Simulation summary

formula	space group	method	heat of formation [eV/atom]	observed
CoSbS	Pbca	r²SCAN	-0.37	-
SiP	P63/mmc	r²SCAN+rVV10	-0.17	SiP (Cmc21): formation enthalpy = -15 kcal/mol, or -0.325 eV/atom